At the r²SCAN level, Sc5Nb2O12 in C2/m (-1.5% biaxial strain in the (100) plane, other dimensions held) shows a mean density of states in a window of roughly ±0.4 eV centred on E_F of 0.057 states/eV per atom, an energy difference ΔE with respect to the unstrained lattice of 6.606 meV atom⁻¹ and an avg. in-plane stress (+ = tension) of -6.394 GPa. According to vdW-DF-cx, ordered BeSe0.5Te0.5 in I-42d (+0.75% biaxial strain parallel to (100)) has an energy difference ΔE with respect to the unstrained lattice of 0.780 meV atom⁻¹ and an avg. in-plane stress (+ = tension) of 0.853 GPa.